Calculated properties

r2SCAN predicts that an O atom (bonded to 2 Ga and 1 Zn; 3.51 Å from the defect) at interstitial H (charge -1; as H on metal; nearest metals Ga at 1.6 Å, Ga at 3.3 Å, Ga at 3.4 Å, Ga at 3.5 Å and Ga at 3.5 Å) in amorphous Ga-Zn oxide (Ga:Zn = 2:1) (remark: not checked against measurements; a learned potential made the glass; usually not the lowest form at this charge; without the cell's charged background, about 0.2 eV higher per unit of positive charge; with the core hole its sign may differ) has an initial-state ΔBE(O 1s) vs. the O mean in the defect-free film of -0.31 eV and a defect-induced initial-state shift in the O 1s binding energy of the same atom of 0.02 eV.

LAK on r2SCAN geometries gives InAlP2 (P-4m2) with 6.25% of the P sites occupied by C (1.4×10²¹ cm⁻³) (long-range-ordered alloy, regularly spaced neutral dopants, constrained to the pristine r2SCAN cell, no SO coupling) (remark: the same calculation in HSE06 missed its lab check) a rigid-band m*_opt of the dopant-free host at matched hole concentration of 0.733 m₀ and an unscreened free-carrier plasma energy from rigid emptying of the undoped host's valence bands to the same hole concentration of 1.60 eV.